{"formula": "monoclinic HfO2", "sg": "P21/c", "case": "complex of a C substitutional on O and a Sr substitutional on Hf (CO–SrHf), charge -1, spin 1/2, on the O site with 3 Hf at a mean 2.08 Å, about C1 symmetry, nucleus: O with 3 Hf at 2.04 to 2.15 Å, 2.71 Å from the atom with the most spin", "xc": "HSE06", "¹⁷O HFC principal value Aii (lowest in magnitude) [MHz]": -5.89, "¹⁷O principal hyperfine coupling constant (middle by magnitude) [MHz]": -6.25, "largest-magnitude principal value of the ¹⁷O hyperfine tensor [MHz]": -19.1, "core spin-polarisation contribution to A_iso(¹⁷O) [MHz]": 3.32}
{"formula": "diffusion of the interstitial H along the Σ19 (331)[1-10] symmetric tilt grain boundary in diamond-cubic Si", "case": "charge -1", "xc": "r2SCAN", "remark": "not checked against measurements; no finite-size charge correction; a filled level lies in the conduction band, so the defect's own charge may not be the cell's", "migration barrier Em, [11-6] direction [eV]": 0.93, "migration barrier along the easiest direction, referenced to bulk [eV]": -0.18}
{"formula": "α-cristobalite SiO2(101) with 4.9 single silanols per nm²", "case": "O atom (in Cl3HMoO2; bonded to H, O and Mo; donating an H bond to O) of the adsorbed product of the step O-MoCl4* + H2O2 → O-MoCl3(OOH)* + HCl (earlier: MoCl5 binds at O-H and loses Cl as HCl), coverage 0.61 per nm²", "xc": "r2SCAN ΔSCF on r2SCAN+rVV10 geometries", "remark": "its lab check passed, but had no case like this; the product may have lower forms; less sure, as electrons probably drifted into a level that the hole pulls down", "BE(O 1s) relative to E_vac of the surface prior to adsorption (single-line experimental calibration) [eV]": 540.26, "O 1s chemical shift referenced to the substrate's own O 1s line [eV]": 2.29, "final-state term of ΔEB(O 1s) relative to the substrate peak [eV]": -0.70}
{"formula": "monoclinic ZrO2", "sg": "P21/c", "case": "complex of a Ti substitutional on Zr and a missing O atom (TiZr–VO), charge -1, spin 1/2, on the O site with 3 Zr at a mean 2.09 Å, about C1 symmetry, nucleus: Zr with 6 O at 2.04 to 2.29 Å, 3.85 Å from the atom with the most spin", "xc": "r2SCAN on HSE06 geometries", "remark": "not checked against measurements; the sign means little, as η is near 1", "⁹¹Zr nuclear quadrupole coupling constant (NQCC) [MHz]": 40.7}
{"formula": "bond-breaking step (CH3)2NNH2* → CH3N(CH2)NH2* + hydrogen adatom on ruthenium (0001) with a preadsorbed CH2CHCHCH2 density of 2.0 nm⁻²", "case": "supercell area of 1.02 nm²", "xc": "rev-vdW-DF2", "length of the breaking C-H bond in the transition state [Å]": 1.44, "magnitude of the TS imaginary frequency with the slab atoms held fixed [1/cm]": 959, "net atomic Bader charges summed over the adsorbate in the transition state [e]": -0.05, "ΔZPE‡ (forward) [eV]": -0.16}